Calculated properties

gaseous [Mg(NHMe)2]2
functional: PBE0-D3(BJ)
shortest Mg-N distance, centre to ligand: 1.904 Å
longest center-to-ligand Mg-N distance: 2.072 Å
central Mg atomic charge from intrinsic atomic orbitals: 1.57 e
QTAIM charge on the central Mg: 1.69 e
distance between the two central atoms: 2.885 Å

gas-phase reaction Ti(OMe)4 + H2O → Ti(OH)(OMe)3 + MeOH
functional: PBE0-D3(BJ)
remark: not checked against measurements; the saddle lies below the separated products; the barrier from the reactants' complex may be much higher
single-step enthalpy of the transition state relative to separated reactants at 298 K: 6.3 kJ mol⁻¹
ΔS_act at 298 K, 1 bar (one step, reactants at infinite separation): -172 J/(mol K)

amorphous Si2N2O with 1.7 NH2, 3.4 OH and 3.4 NH per nm², band of the bend of OH bonded to Si (mixed with the rock of NH2 bonded to Si; the 3rd highest in wavenumber of 3 such; one mode per cell), 1.2 nm² cell
functional: rev-vdW-DF2
remark: not checked against measurements; one small patch, and a learned potential made the glass
infrared intensity I⊥ (per cell, field perpendicular to the surface plane): 0.4 km/mol

amorphous Ga-Zn oxide (Ga:Zn = 5:1), Ga atom (neighbours O at 1.78, 1.80 and 1.83 Å; nearest metal Ga at 2.77 Å; 1.9 Å from the defect) with the most spin in its sphere at an O vacancy (charge +1; the missing O was bonded to 2 Ga and 1 Zn; nearest metals Ga at 1.9 Å, Ga at 1.9 Å, Zn at 2.6 Å, Ga at 3.1 Å and Ga at 3.3 Å)
functional: HSE06 on r²SCAN geometries
remark: not checked against measurements; a learned potential made the glass; this method's Ga and In couplings were 30 to 70% too small in two measured radicals; the isotropic part lacks core polarization; this form is never the stable one in HSE06
a_iso for ⁶⁹Ga: 684 MHz
principal value of A(⁶⁹Ga) with the smallest magnitude: 619 MHz
⁶⁹Ga hyperfine principal value (intermediate in magnitude): 622 MHz
largest-magnitude ⁶⁹Ga A-tensor principal component: 809 MHz

amorphous oxide with a metal composition of In:Ga:Zn = 2:2:1, O atom (bonded to 2 In and 1 Ga at 1.83 to 2.24 Å), defect-free, melt-quenched sample 2
functional: r²SCAN with semicore states
remark: such values missed their lab check; a learned potential made the glass; the sign means little, as η is near 1
¹⁷O quadrupole coupling C_Q (eQV_zz/h): 3.71 MHz

the aqueous cleavage of the Si-N bond of Si(OSiH3)2(OH)-NHSiH3 (a cluster model of silicon oxynitride) by OH⁻, 3 further explicit waters, etchant at 1 mol/L, associative path
functional: ωB97M-V/SMD//B3LYP-D4
remark: this method missed its lab check
ΔG(separated reactants → reactant complex) at 25 °C: -8.6 kJ mol⁻¹
Gibbs free energy difference ΔG at 25 °C of transition state 1 (Si-O formation accompanied by H transfer) with respect to the sum of the isolated reactants: 34.8 kJ mol⁻¹
relative free energy ΔG of the adduct IM1 at 25 °C (separated reactants taken as zero): -3.6 kJ mol⁻¹
relative Gibbs energy of TS2 (hydrogen transfer, 25 °C, separated reactants as zero): 38.3 kJ mol⁻¹
Gibbs energy ΔG of the 2nd intermediate (addition complex) relative to the infinitely separated reactants at 25 °C: 28.8 kJ mol⁻¹
Gibbs free energy of the product complex relative to the separated reactants at 25 °C: -44.6 kJ mol⁻¹

dissociation of gaseous PO(OH) into PO and OH
functional: B2GP-PLYP-D3(BJ)//ωB97X-D3(BJ)
remark: not checked against measurements
0 K bond dissociation energy: 4.66 eV

gas-phase dissociative ionization e⁻ + tBuSH → StBu⁺ (rearranged) + H + 2 e⁻, parent molecule: tert-butanethiol
functional: PBE0-D3(BJ)//ωB97X-D3(BJ)
remark: not checked against measurements
thermodynamic energy threshold E_thr at 0 K: 9.90 eV

silicon-I, H_i–Sn_Si, total magnetic moment 0 μB for q = +1 and 1 μB for q = 0, metastable configuration at q = 0
functional: HISS
remark: one charge is never the lowest (negative U); from an extrapolated curve; such barriers missed their lab check, and real ones can be far lower
ΔEb for electron capture, q = +1 (classical, from potential energy curves along the configuration coordinate): 0.02 eV

H-loss channel forming PO(OH)2⁻ in DEA to gaseous H3PO3, parent molecule: phosphonic acid
functional: PBE0-D3(BJ)//ωB97X-D3(BJ)
remark: not checked against measurements
thermodynamic energy threshold E_thr at 0 K: 1.54 eV

amorphous HfSiO4, one H2O molecule
functional: r²SCAN+rVV10
remark: not checked against measurements; a learned potential made the glass; for the intact gas, which may also react with the glass; in some cells a lower path may be missing, or the barrier is only a lower bound for its path, or the gas only turns or shifts at the saddle, or one of the path's saddles is unconfirmed, so the barrier may be too low
median permeation activation energy EP (5 cells, maximum along the most favorable pathway through the glass, measured from the free gas): 0.32 eV
ZPE-corrected Ea for permeation (energy maximum on the lowest-barrier route through the amorphous solid, relative to the free gaseous permeant, median of 5 cells): 0.43 eV
median diffusion activation energy ED (5 cells, maximum along the most favourable pathway through the glass, measured from the most stable site): 1.59 eV
zero-point-corrected migration barrier (maximum along the most favorable pathway through the glass, referenced to the deepest site, median of 5 simulation cells): 1.59 eV

Ga(OH)2(H2O)-OGa(OH)2(H2O) + NH2OH(aq) (Ga–O cleavage, attack via the etchant's O, Ga2O3 cluster model), 3 additional explicit waters, etchant concentration 1 mol L⁻¹, via initial coordination of the entering ligand to the metal, not the lowest route located
functional: LC-ωPBE-D3(BJ)/SMD//B3LYP-D4
remark: this method missed its lab check; the metal has fewer neighbors than in many solids, so may react far more easily than its film; the metal may hold too few waters; ωB97M-V's barriers on metals are below measured ones; forms with a further bridge, which can be much lower, were left out
largest free energy barrier at 25 °C measured from the reactants or any preceding minimum: 43.9 kJ mol⁻¹

amorphous oxide with a metal composition of In:Ga:Zn = 4:1:1, Zn atom (bonded to 5 O; 3.69 Å from the defect) at interstitial H (charge -1; as H on metal; nearest metals Zn at 1.8 Å, In at 1.8 Å, In at 2.8 Å, Ga at 2.9 Å and In at 3.0 Å)
functional: HSE06 on r²SCAN geometries
remark: such values missed their lab check; a learned potential made the glass; usually not the lowest form at this charge
zinc-67 quadrupolar coupling C_Q: 33.1 MHz

dissociation of adsorbed RuOF4 into adsorbed RuF4 and O on Ru(0001)
functional: optB88-vdW//rev-vdW-DF2
remark: this method puts whole depositions too far uphill
ΔE of reaction with adsorbates at infinite separation: -0.83 eV

RuCp2 adsorbed on bare NiSi(010), in the setting Pnma, whose b is the shortest axis, adsorbed without dissociation, 0.89/nm²
functional: r²SCAN+rVV10
remark: not checked against measurements; the thin slab distorts; the surface is metastable, as it has a lower form; at best metastable, as a reacted form is lower in r2SCAN+rVV10
Ead (negative values indicate attraction to the surface): -0.81 eV

magnesium aluminum oxide (311) (Fd-3m, #227), spinel structure, 14.6 Å slab, relaxed in the 1×1 cell, a cut that shares one atomic plane's atoms between the two sides, with O outermost on both sides, on one of the slab's two faces, for the O atom 0.93 Å below the outermost atom
functional: DFT-r2SCAN
remark: may depend on the slab's thickness
outward relaxation relative to the bulk-terminated position: 0.09 Å
lateral atomic relaxation from the bulk-truncated position: 0.26 Å
Bader charge: -1.65 e
minimum O-Al distance: 1.823 Å

As dangling bond (backed by one As, one Ga and one In) with added OH near the interface of Al2O3 on As-terminated In0.5Ga0.5As(001), interface 1 (Al2O3 on the upper As-terminated In0.5Ga0.5As(001) face), 0.9 Å into the In0.5Ga0.5As
functional: DFT-HSE06
remark: one site in one model; a lower structure may be missing; the passivant doesn't stay bonded at the defect; the defect moves or rebonds away from this site; this method missed its lab check
Fermi level position above the In0.5Ga0.5As VBM where the stable charge state changes between -1 and -2: 0.49 eV

Ga4Ni4Ca3 (I-43m, #217), r2SCAN-relaxed structure
functional: PBEsol + Boltzmann transport with a constant mean free path
remark: the same calculation in r2SCAN missed its lab check
ordinary RH at 295 K (low-field limit, negative if electron-like): -3.82 ×10⁻¹⁰ m³/C

atomic O on free-standing single-layer MoS2, θ = 0.72 nm⁻²
functional: r²SCAN+rVV10
remark: not checked against measurements
Ead (negative values indicate attraction to the surface): -3.40 eV
adsorption energy E_ads, with ½ E(O2) as the adsorbate reference: -0.57 eV

sapphire (aluminum oxide), Sc_Al, zero net charge
functional: DFT-HSE06
d(Sc–O) for the 3 closest O atoms: 1.97 Å
Sc–O stretching force constant for the 3 nearest O neighbors: 11.2 eV/Å²
distance from Sc to each of its 4th through 6th closest O neighbors: 2.12 Å
radial spring constant between scandium and the 4th to 6th closest oxygen atoms: 3.9 eV/Å²

clean copper (111) surface, reaction HfCp(NMe2)3 → C11H22HfN3* + H* (by C-H scission; HfCp(NMe2)3 = (cyclopentadienyl)tris(dimethylamido)hafnium) at a full inhibitor layer of CF3COOH (bound by CF3COOH → C2O2F3* + ½ H2; 6.1 per nm²), less one molecule per cell,, 1.48 nm² periodic slab, gas held at 10 Pa
functional: transition-state theory on rev-vdW-DF2//r²SCAN+rVV10
remark: not checked against measurements; an unconfirmed saddle; the adsorbed precursor is ionized, so this holds only at about one per cell; the inhibitors move aside, over an unknown barrier; with estimated vibrations
activation energy of the reaction from the adsorbed state, from the local Arrhenius slope at 250 °C: 0.98 eV
log10(k/s⁻¹) from the adsorbed state at 250 °C: 3.3

O-covered Mo(110) (0.50 ML, threefold sites, 2×1), W atom (in F5W; bonded to 5 F, and to 2 O of the surface) of the adsorbed product of the step WF6 → WF5* + F*, θ = 0.89 nm⁻²
functional: PBEsol ΔSCF on r²SCAN+rVV10 geometries
remark: not checked against measurements; the product may have lower forms; less sure for a transition metal in a compound
shift in W 4f7/2 core ionisation energy (binding energy plus adsorbate-free surface work function) relative to tungsten attached to 6 F in WF6 gas: -5.91 eV

Ga9Pt2Y3 (Immm, #71), r2SCAN-relaxed structure, a < b < c
functional: r²SCAN with spin–orbit coupling
areal ballistic conductance for transport normal to the (001) plane: 0.243 ×10¹⁵ S/m²
areal ballistic conductance for transport normal to the (100) plane: 0.426 ×10¹⁵ S/m²
areal ballistic conductance for transport normal to the (010) plane: 0.371 ×10¹⁵ S/m²
areal ballistic conductance for transport normal to the (110) plane: 0.421 ×10¹⁵ S/m²
areal ballistic conductance for transport normal to the (101) plane: 0.410 ×10¹⁵ S/m²
areal ballistic conductance for transport normal to the (011) plane: 0.345 ×10¹⁵ S/m²

HfCl4* on diamond(100)-2×1 with singly H-terminated dimer atoms, adsorbed without dissociation, 0.99/nm²
functional: r²SCAN+rVV10
substrate deformation energy E_def,sub: 0.00 eV
deformation energy of the adsorbate: 0.00 eV
interaction energy between the deformed adsorbate and the deformed surface: -0.38 eV
E_ads,nl (nonlocal dispersion part of the adsorption energy): -0.32 eV
zero-point energy change upon adsorption (ΔZPE): 0.01 eV
highest adsorbate harmonic frequency: 399 cm⁻¹